We ran DFT (PBEsol) on polar orthorhombic (Pca21) HfO2 with Sr on 3.12% of the cation sites and compensating vacancies on 1.56% of the O sites ((111) film at -3% biaxial strain, one quasi-random Hf31SrO63 cell, uniform polarization reversal with oxygen crossing the cation planes, through Pbcm) (remark: not checked against measurements) and found that its polarization reversal barrier is 131.3 meV per formula unit, its energy of the switched state relative to the initial state, with the dopant sites unchanged is -2.3 meV per formula unit and its ferroelectric polarization P$_{s}$ along c, half of the total reversal 2P_s is 63.4 μC cm⁻².
We ran r2SCAN+rVV10 on layered hexagonal (held flat) GaN with Sc on 41.7% of the cation sites, with the dopants filling adjacent basal planes in turn (stress-free, Ga28Sc20N48 cell) and found that its cell volume normalized per cation site is 23.78 Å^3 and its c/a is 1.251.
When single Fe atom on free-standing monolayer 1H-MoSe$_{2}$ with a single Mo vacancy (as adsorbed) is calculated with r2SCAN+rVV10, the atoms-in-molecules (AIM) charge on Fe is 0.72 e, the Hirshfeld magnetic moment of Fe is 1.79 μB, the total magnetic moment is 2 μB and the nearest-neighbour Fe–Se distance is 2.41 Å.
When the gas-phase reaction Cu(dmap)2 → Cu(dmap) + dmap (dmap: 1-dimethylamino-2-propoxo) is calculated with a collision-limit estimate on ωB97M-V//PBE0-D3(BJ) (remark: not checked against measurements), the upper limit of log10 k∞ (k∞ in s⁻¹) at 200 °C is -17.9, the upper limit of log10 k∞ (k∞ in s⁻¹) at 300 °C is -11.0 and the upper limit of log10 k∞ (k∞ in s⁻¹) at 400 °C is -6.2.
When Si at the Σ3 (111)[1-10] symmetric tilt grain boundary in fcc Ir (one solute atom per 0.77 nm²) is calculated with RPBE (remark: only its sign in r2SCAN was checked against measurements), the ΔW$_{sep}$ per solute atom (Rice-Wang), solute at the most stable site of either fracture surface, negative for embrittlement is -0.75 eV.
We ran r2SCAN meta-GGA on indium vacancy with 3 incorporated hydrogen atoms near the interface of amorphous HfO$_{2}$ on amorphous In$_{3}$GaZn$_{2}$O$_{8}$ (3.2 Å from interface 1 on the amorphous In$_{3}$GaZn$_{2}$O$_{8}$ side) (remark: one site in one model; this method missed its lab check) and found that its O–H separation at charge state 0 is 0.974 Å, its harmonic wavenumber of the O-H stretching vibration for charge state 0 is 3601 cm-1, its anharmonic ν̃(O–H) stretch, charge state 0 is 3392 cm-1, its harmonic ν̃(O–D) for defect charge 0 is 2622 cm-1 and its O-D local vibrational mode (LVM) frequency with anharmonic correction, charge state 0 is 2511 cm-1.
When an isolated pair of neutral Na and Rb atoms (lowest electronic state found, relative to the separate atoms) is calculated with scalar-relativistic CCSD(T) (remark: not checked against measurements), the interaction energy at a separation of 0.2 Å is 7814.2 eV, the interaction energy at a separation of 0.25 Å is 4910.9 eV, the interaction energy at a separation of 0.3 Å is 3216.8 eV, the interaction energy at a separation of 0.35 Å is 2191.0 eV, the interaction energy at a separation of 0.4 Å is 1551.7 eV and the interaction energy at a separation of 0.45 Å is 1139.1 eV.
When the reaction O-H* + SiH2I2 → O-SiH2I* + HI (first ligand exchange) on amorphous SiO$_{2}$ surface with an OH density of 4.1 nm⁻² (1.45 nm² simulation cell) is calculated with transition-state theory on rev-vdW-DF2//r2SCAN+rVV10 (remark: r2SCAN+rVV10 missed its lab check on barriers; one patch of a glass that a learned potential made), the log10(rate/s⁻¹) per free site from the gas at 1 Torr, 100 °C is -4.4, the log10(rate/s⁻¹) per free site from the gas at 1 Torr, 200 °C is -3.5, the log10(rate/s⁻¹) per free site from the gas at 1 Torr, 300 °C is -3.0, the log10(rate/s⁻¹) per free site from the gas at 1 Torr, 400 °C is -2.6, the log10 k (s⁻¹) for barrier crossing from the adsorbed state, 100 °C is -0.6 and the log10 k (s⁻¹) for barrier crossing from the adsorbed state, 200 °C is 2.0.
When the dissociation of adsorbed Ti(NH$_{2}$)Cl$_{3}$ into adsorbed Ti(NH)Cl$_{3}$ and H on the N/Ti-terminated TiN(100) surface is calculated with r2SCAN+rVV10//rev-vdW-DF2 (remark: this method puts whole depositions too far uphill), the reaction energy relative to isolated adsorbed species, without coadsorbate interactions is 0.72 eV.
We ran ωB97M-V//ωB97X-D3(BJ) on the gas-phase dissociation SiH2MeCl⁺ → SiH2Cl⁺ + CH3 (remark: not checked against measurements) and found that its D(0 K) is 1.23 eV.
When the reaction SiH3Me → SiH2Me* + H* (SiH3Me = methylsilane) on amorphous HfO2 with 6.7 OH per nm² (1.19 nm² cell) is calculated with r2SCAN+rVV10 (remark: one patch of a glass that a learned potential made; the product is barely a minimum), the bond distance of the new Si-O bond in the final state is 1.67 Å and the bond distance of the new H-Hf bond in the final state is 1.92 Å.
When the (Ni$_\text{i}$ + B$_\text{Si}$) complex in Si (net magnetization 1 μB (q = 0), 0 μB (q = -1)) is calculated with r2SCAN meta-GGA (remark: such values missed their lab check), the reorganization energy in charge state -1, from the optimized geometry of charge state 0 is 0.12 eV.
When gaseous CH2FCH2F (name: 1,2-difluoroethane) is calculated with CCSD(T)//ωB97X-D3(BJ) (remark: not checked against measurements; the ion is at best metastable), the vertical detachment energy (VDE) of the anion as a loosely bound fragment complex is 4.19 eV.
We ran PBE0-D3(BJ) on the gas-phase reaction HfCl3(NC4H8) → HfCl3 + NC4H8 (NC4H8: pyrrolidino) (remark: not checked against measurements) and found that its BDE at 298 K is 383.1 kJ/mol and its ΔS of reaction at T = 298 K and p = 1 bar is 169 J/(mol K).
We ran transition-state theory on rev-vdW-DF2//r2SCAN+rVV10 on the reaction Hf(NMe2)4 → Hf(NMe2)3* + NMe2* (Hf(NMe2)4 = tetrakis(dimethylamido)hafnium) at a full inhibitor layer of butylamine (bound by BuNH2 → C4H10N* + ½ H2; 6.1 per nm²) on clean (111) facet of Cu (supercell area 1.48 nm², p$_{gas}$ = 10 Pa) (remark: not checked against measurements; a surface atom is drawn up, over an unknown barrier; from a constrained structure, not a true saddle; its electronic state is in doubt; with estimated vibrations) and found that its log10 k$_{fwd}$ (k$_{fwd}$ in s⁻¹, adsorbed reactant) at 250 °C is -25.8.
When the point defect Si$_\text{Hf}$ in monoclinic ordered Hf$_{0.5}$Zr$_{0.5}$O$_{2}$ (Pc) (polar orthorhombic phase, Hf and Zr in alternate (001) planes, charge +1, spin 1/2, about C1 symmetry, nucleus: Zr with 7 O at 2.03 to 2.27 Å, 3.73 Å from the atom with the most spin) is calculated with PBEsol on HSE06 geometries (remark: the isotropic part lacks core polarization), the ⁹¹Zr anisotropic hyperfine coupling constant b (A∥ = a + 2b) is -0.46 MHz.